DFT results

monoclinic BaGa2As2 (space group P21/c) was studied in GLLB-SC, where its calculated bandgap energy equals 1.95 eV.
orthorhombic ordered Cd0.25Zn0.75S0.5Te0.5 (space group Cmm2) ((010) plane strained biaxially by -1%) was studied in PBEsol, where its calculated bandgap energy equals 0.63 eV.
Within r²SCAN0, rhombohedral ordered In0.4Ga0.6As (space group R3m) (in the In2Ga3P5 lattice) is found to have a calculated bandgap energy of 2.08 eV. As measured, In0.4Ga0.6As (alloy, F-43m) has a band gap of 0.9 eV (polycrystal, direct, n-type, extrapolated to 0 K, optical absorption).
Within PBE, tetragonal ordered NaTa0.5Nb0.5O3 (space group P4/mmm) (sheared by +3.38% between the [001] and [100] axes) is found to have a calculated bandgap energy of 1.72 eV.
trigonal ordered ZrSe0.5Te1.5 (space group P3m1) was studied in rVV10, where its calculated bandgap energy equals 0.00 eV.
Within HSE06, a sheet of zirconium disulphide (uniaxial Δa/a0 = -0.75%, with a the shortest lattice vector) is found to have a calculated bandgap energy of 1.76 eV.
Ca2OsH6 (space group Fm-3m) (+2% biaxial strain in the (110) plane) was studied in PBEsol, where its calculated bandgap energy equals 2.58 eV.
Within vdW-DF-C09, a sheet of In2SbI is found to have a calculated bandgap energy of 1.04 eV.